| compound | space group | case | method | remark | result |
|---|---|---|---|---|---|
| rhombohedral ordered Sn0.6Si0.4 | R-3m | neutral tin vacancy defect (site 3 of 3), cell size N_atoms = 30 | DFT-PBE | - | average DOS within approximately ±0.4 eV of the Fermi level 0.236 states/eV per atom |
| tetragonal TiVZn6 | P4/mmm | neutral vanadium-on-zinc antisite defect (next to 4 Ti and 8 Zn), cell size N_atoms = 32 | DFT-r2SCAN | - | average DOS within approximately ±0.4 eV of the Fermi level 0.470 states/eV per atom; spin polarization near the Fermi level -29.59 %; net spin magnetic moment per cell 4.23 μB; largest atomic spin magnetic moment 1.599 μB |
| orthorhombic SrCu2O3 | Cmmm | substitutional nitrogen impurity at the oxygen site (3-fold site), doped with 5.56% nitrogen | DFT-PBEsol | - | average DOS within approximately ±0.4 eV of the Fermi level 0.357 states/eV per atom |
| trigonal ZrPtS2Se2 | P3m1 | - | LAK | - | average DOS within approximately ±0.4 eV of the Fermi level 0.066 states/eV per atom |
| MgNSe3 | R-3 | O substituting for N, 12.5% O | vdW-DF-cx | - | average DOS within approximately ±0.4 eV of the Fermi level 0.183 states/eV per atom |
| Au4Pb2As3Sb | Cm | - | DFT-PBEsol | - | average DOS within approximately ±0.4 eV of the Fermi level 0.385 states/eV per atom |
| InAlGa2 | Pmmm | - | DFT-PBE | - | average DOS within approximately ±0.4 eV of the Fermi level 0.424 states/eV per atom |
| trigonal HfWCN | P3m1 | - | LAK | - | average DOS within approximately ±0.4 eV of the Fermi level 0.378 states/eV per atom |
| γ-brass Co2Zn11 | - | - | DFT-PBE | doubtful | average DOS within approximately ±0.4 eV of the Fermi level 0.411 states/eV per atom |
| rhombohedral Hf2Ti2CN3 | R3m | neutral carbon vacancy defect, cell size N_atoms = 32 | DFT (LDA) | - | average DOS within approximately ±0.4 eV of the Fermi level 0.353 states/eV per atom |
| Ir3CoCu2Al6 | Amm2 | Ru substituting for Ir (next to 8 Al, 4 Cu and 2 Ir), 16.7% Ru | DFT-r2SCAN | - | average DOS within approximately ±0.4 eV of the Fermi level 0.326 states/eV per atom |
| rhombohedral TiTaC2 | R-3m | substitutional tungsten impurity at the tantalum site, 1/8 substitution | DFT-PBE | - | average DOS within approximately ±0.4 eV of the Fermi level 0.299 states/eV per atom |
| cubic CoAg3 | Pm-3m | - | DFT-r2SCAN | not the ground state | average DOS within approximately ±0.4 eV of the Fermi level 1.276 states/eV per atom; spin polarization near the Fermi level -78.41 %; largest atomic spin magnetic moment 2.018 μB |
| cubic ordered Hf0.5Zr0.5Mo2 | F-43m | substitutional scandium impurity at the zirconium site, 1/4 substitution | DFT-PBEsol | - | average DOS within approximately ±0.4 eV of the Fermi level 0.624 states/eV per atom |
| orthorhombic CrMnO4 | Cmmm | neutral manganese-on-chromium antisite defect, cell size N_atoms = 24 | DFT-PBE | - | average DOS within approximately ±0.4 eV of the Fermi level 0.321 states/eV per atom; spin polarization near the Fermi level -58.71 %; net spin magnetic moment per cell 2.959 μB; largest atomic spin magnetic moment 2.544 μB |
| Ti7NbC4 | R3m | - | PW91 | - | average DOS within approximately ±0.4 eV of the Fermi level 0.568 states/eV per atom |